| Compound | Symmetry | Functional | Result | experiment |
|---|---|---|---|---|
| Y8GeSi3Te4 | R-3m | r²SCAN+rVV10 | bare conduction-electron plasma energy Ep 1.87 eV; smallest principal value of unscreened ħω_p 1.70 eV; lowest plasmon frequency 15.26 eV; opaque-surface solar absorptance α_sol 61 %; light transmittance τv of a 10 nm layer 41 %; hyperbolic spectral bandwidth Δ(ħω) 0.00 eV | - |
| Sc2IrSi | P2_1/m | r2SCAN meta-GGA | bare conduction-electron plasma energy Ep 3.22 eV; smallest principal value of unscreened ħω_p 2.04 eV; lowest plasmon frequency 15.43 eV; opaque-surface solar absorptance α_sol 48 %; light transmittance τv of a 10 nm layer 29 %; hyperbolic spectral bandwidth Δ(ħω) 0.00 eV | - |
| Sc2Ni2Sn3 | Cmcm | r2SCAN meta-GGA | bare conduction-electron plasma energy Ep 2.87 eV; smallest principal value of unscreened ħω_p 2.62 eV; lowest plasmon frequency 14.66 eV; opaque-surface solar absorptance α_sol 46 %; light transmittance τv of a 10 nm layer 26 %; hyperbolic spectral bandwidth Δ(ħω) 0.00 eV | - |
| PtCuAg2 | Pmm2 | r2SCAN meta-GGA | bare conduction-electron plasma energy Ep 6.23 eV; smallest principal value of unscreened ħω_p 5.65 eV; Q_LSP (−ε′/ε″) at 633 nm 0.41; opaque-surface solar absorptance α_sol 33 %; light transmittance τv of a 10 nm layer 28 %; hyperbolic spectral bandwidth Δ(ħω) 0.00 eV | - |
| Sc3Au5 | P-62m | r2SCAN meta-GGA | bare conduction-electron plasma energy Ep 3.69 eV; smallest principal value of unscreened ħω_p 3.19 eV; lowest plasmon frequency 11.50 eV; opaque-surface solar absorptance α_sol 40 %; light transmittance τv of a 10 nm layer 26 %; hyperbolic spectral bandwidth Δ(ħω) 0.00 eV | - |
| Ca3Pd2Pt | Cmmm | r2SCAN meta-GGA | bare conduction-electron plasma energy Ep 3.65 eV; lowest plasmon frequency 10.06 eV; Q_LSP (−ε′/ε″) at 633 nm 1.2; opaque-surface solar absorptance α_sol 32 %; light transmittance τv of a 10 nm layer 43 %; hyperbolic spectral bandwidth Δ(ħω) 0.00 eV | - |
| Hf4GaBi | I422 | r2SCAN meta-GGA | bare conduction-electron plasma energy Ep 3.20 eV; smallest principal value of unscreened ħω_p 2.56 eV; lowest plasmon frequency 15.45 eV; opaque-surface solar absorptance α_sol 48 %; light transmittance τv of a 10 nm layer 27 %; hyperbolic spectral bandwidth Δ(ħω) 0.00 eV | - |
| Y6CuZn5 | Immm | r2SCAN meta-GGA | bare conduction-electron plasma energy Ep 3.64 eV; smallest principal value of unscreened ħω_p 3.55 eV; lowest plasmon frequency 12.65 eV; opaque-surface solar absorptance α_sol 48 %; light transmittance τv of a 10 nm layer 30 %; hyperbolic spectral bandwidth Δ(ħω) 0.00 eV | - |
| YRhPt2Si2 | P-3m1 | r2SCAN meta-GGA | bare conduction-electron plasma energy Ep 5.19 eV; smallest principal value of unscreened ħω_p 2.18 eV; lowest plasmon frequency 18.11 eV; Q_LSP (−ε′/ε″) at 633 nm 0.37; opaque-surface solar absorptance α_sol 42 %; light transmittance τv of a 10 nm layer 35 % | - |
| ScGa2 | I4_1/amd | r2SCAN meta-GGA | bare conduction-electron plasma energy Ep 3.71 eV; smallest principal value of unscreened ħω_p 2.81 eV; lowest plasmon frequency 14.47 eV; Q_LSP (−ε′/ε″) at 633 nm 0.10; opaque-surface solar absorptance α_sol 36 %; light transmittance τv of a 10 nm layer 17 % | - |
| Ti2Ni3Si4 | Cmce | r2SCAN meta-GGA | bare conduction-electron plasma energy Ep 2.81 eV; smallest principal value of unscreened ħω_p 2.21 eV; lowest plasmon frequency 19.94 eV; opaque-surface solar absorptance α_sol 47 %; light transmittance τv of a 10 nm layer 25 %; hyperbolic spectral bandwidth Δ(ħω) 0.00 eV | - |
| LaMg3In4 | P4/mmm | r2SCAN meta-GGA | bare conduction-electron plasma energy Ep 4.75 eV; smallest principal value of unscreened ħω_p 4.65 eV; lowest plasmon frequency 11.61 eV; Q_LSP (−ε′/ε″) at 633 nm 0.97; opaque-surface solar absorptance α_sol 24 %; light transmittance τv of a 10 nm layer 20 % | - |
| Co4InSn6 | I-42m | r2SCAN meta-GGA | bare conduction-electron plasma energy Ep 3.16 eV; lowest plasmon frequency 14.54 eV; opaque-surface solar absorptance α_sol 49 %; light transmittance τv of a 10 nm layer 20 %; hyperbolic spectral bandwidth Δ(ħω) 0.00 eV; interband ε2 averaged over 800–2500 nm 20 | - |
| HfIrAl2 | Cmcm | r2SCAN meta-GGA | bare conduction-electron plasma energy Ep 4.25 eV; smallest principal value of unscreened ħω_p 2.94 eV; lowest plasmon frequency 19.00 eV; Q_LSP (−ε′/ε″) at 633 nm 0.08; opaque-surface solar absorptance α_sol 43 %; light transmittance τv of a 10 nm layer 25 % | - |
| Ta2Ru3Ga | Cmmm | r2SCAN meta-GGA | bare conduction-electron plasma energy Ep 3.65 eV; smallest principal value of unscreened ħω_p 1.68 eV; lowest plasmon frequency 22.62 eV; opaque-surface solar absorptance α_sol 47 %; light transmittance τv of a 10 nm layer 17 %; hyperbolic spectral bandwidth Δ(ħω) 0.00 eV | - |
| Au3Sn4 | C2/m | r2SCAN meta-GGA | bare conduction-electron plasma energy Ep 6.25 eV; smallest principal value of unscreened ħω_p 5.40 eV; lowest plasmon frequency 12.74 eV; Q_LSP (−ε′/ε″) at 633 nm 0.89; opaque-surface solar absorptance α_sol 24 %; light transmittance τv of a 10 nm layer 17 % | - |
| Ir2Cu3Zn4 | C2/m | r2SCAN meta-GGA | bare conduction-electron plasma energy Ep 5.21 eV; smallest principal value of unscreened ħω_p 3.60 eV; lowest plasmon frequency 15.90 eV; Q_LSP (−ε′/ε″) at 633 nm 0.51; opaque-surface solar absorptance α_sol 35 %; light transmittance τv of a 10 nm layer 26 % | - |
| K2BaInAs2 | Pmc2_1 | r²SCAN+rVV10 | bare conduction-electron plasma energy Ep 1.78 eV; smallest principal value of unscreened ħω_p 0.44 eV; lowest plasmon frequency 0.81 eV; onset of interband transitions 0.96 eV; transparency bandwidth above the plasmon resonance 0.15 eV; opaque-surface solar absorptance α_sol 69 % | - |
| Zr2Rh4Ir2B | I4/mmm | r2SCAN meta-GGA | bare conduction-electron plasma energy Ep 4.69 eV; smallest principal value of unscreened ħω_p 4.59 eV; lowest plasmon frequency 23.28 eV; opaque-surface solar absorptance α_sol 45 %; light transmittance τv of a 10 nm layer 20 %; hyperbolic spectral bandwidth Δ(ħω) 0.00 eV | - |
| Sr2NiAs2 | C2/m | r2SCAN meta-GGA | bare conduction-electron plasma energy Ep 2.33 eV; smallest principal value of unscreened ħω_p 0.91 eV; lowest plasmon frequency 13.48 eV; opaque-surface solar absorptance α_sol 61 %; light transmittance τv of a 10 nm layer 40 %; hyperbolic spectral bandwidth Δ(ħω) 0.48 eV | - |
| TaSi2 | I4/mmm | r2SCAN meta-GGA | bare conduction-electron plasma energy Ep 5.85 eV; smallest principal value of unscreened ħω_p 5.04 eV; lowest plasmon frequency 20.82 eV; opaque-surface solar absorptance α_sol 47 %; light transmittance τv of a 10 nm layer 23 %; hyperbolic spectral bandwidth Δ(ħω) 0.00 eV | TaSi2 (P6222): plasma energy = 2.7 eV (optical) |
| Ba2In3GaAl4 | P-4m2 | r2SCAN meta-GGA | bare conduction-electron plasma energy Ep 3.61 eV; smallest principal value of unscreened ħω_p 2.03 eV; lowest plasmon frequency 11.32 eV; opaque-surface solar absorptance α_sol 39 %; light transmittance τv of a 10 nm layer 15 %; hyperbolic spectral bandwidth Δ(ħω) 0.00 eV | - |
| VPdPt2 | I4/mmm | r2SCAN meta-GGA | bare conduction-electron plasma energy Ep 4.64 eV; smallest principal value of unscreened ħω_p 3.45 eV; lowest plasmon frequency 22.22 eV; Q_LSP (−ε′/ε″) at 633 nm 0.04; opaque-surface solar absorptance α_sol 33 %; light transmittance τv of a 10 nm layer 11 % | - |
| SmRhIn | P-62m | r2SCAN meta-GGA | bare conduction-electron plasma energy Ep 3.42 eV; smallest principal value of unscreened ħω_p 2.87 eV; lowest plasmon frequency 13.02 eV; opaque-surface solar absorptance α_sol 41 %; light transmittance τv of a 10 nm layer 25 %; hyperbolic spectral bandwidth Δ(ħω) 0.00 eV | - |
| Ca2Ni2Zn15 | R-3m | r2SCAN meta-GGA | bare conduction-electron plasma energy Ep 4.09 eV; smallest principal value of unscreened ħω_p 3.78 eV; lowest plasmon frequency 11.97 eV; Q_LSP (−ε′/ε″) at 633 nm 0.57; opaque-surface solar absorptance α_sol 28 %; light transmittance τv of a 10 nm layer 21 % | - |
| Zr5Mn | Cmmm | r2SCAN meta-GGA | bare conduction-electron plasma energy Ep 3.52 eV; smallest principal value of unscreened ħω_p 3.08 eV; lowest plasmon frequency 9.88 eV; opaque-surface solar absorptance α_sol 40 %; light transmittance τv of a 10 nm layer 16 %; hyperbolic spectral bandwidth Δ(ħω) 0.00 eV | - |
| Pd2CuZn6 | P6/mmm | r2SCAN meta-GGA | bare conduction-electron plasma energy Ep 7.19 eV; smallest principal value of unscreened ħω_p 5.94 eV; lowest plasmon frequency 13.56 eV; Q_LSP (−ε′/ε″) at 633 nm 0.99; opaque-surface solar absorptance α_sol 30 %; light transmittance τv of a 10 nm layer 38 % | - |
| Pt9ZnGa2 | P4/mmm | r2SCAN meta-GGA | bare conduction-electron plasma energy Ep 4.86 eV; smallest principal value of unscreened ħω_p 4.46 eV; lowest plasmon frequency 21.24 eV; opaque-surface solar absorptance α_sol 39 %; light transmittance τv of a 10 nm layer 10 %; hyperbolic spectral bandwidth Δ(ħω) 0.00 eV | - |
| La2Pd2Ge | C2/c | r2SCAN meta-GGA | bare conduction-electron plasma energy Ep 1.58 eV; smallest principal value of unscreened ħω_p 1.08 eV; lowest plasmon frequency 11.99 eV; opaque-surface solar absorptance α_sol 46 %; light transmittance τv of a 10 nm layer 25 %; hyperbolic spectral bandwidth Δ(ħω) 0.00 eV | - |
| Y2Ir5SnSi2 | P4/mbm | r2SCAN meta-GGA | bare conduction-electron plasma energy Ep 4.67 eV; smallest principal value of unscreened ħω_p 2.21 eV; lowest plasmon frequency 19.00 eV; opaque-surface solar absorptance α_sol 44 %; light transmittance τv of a 10 nm layer 29 %; hyperbolic spectral bandwidth Δ(ħω) 0.11 eV | - |
| CaLa3Zn2 | Pmc2_1 | r2SCAN meta-GGA | bare conduction-electron plasma energy Ep 2.15 eV; smallest principal value of unscreened ħω_p 1.93 eV; lowest plasmon frequency 11.06 eV; Q_LSP (−ε′/ε″) at 633 nm 0.39; opaque-surface solar absorptance α_sol 37 %; light transmittance τv of a 10 nm layer 24 % | - |
| NdScSi | I4/mmm | r2SCAN meta-GGA | bare conduction-electron plasma energy Ep 2.23 eV; smallest principal value of unscreened ħω_p 1.58 eV; lowest plasmon frequency 13.87 eV; opaque-surface solar absorptance α_sol 52 %; light transmittance τv of a 10 nm layer 29 %; hyperbolic spectral bandwidth Δ(ħω) 0.00 eV | - |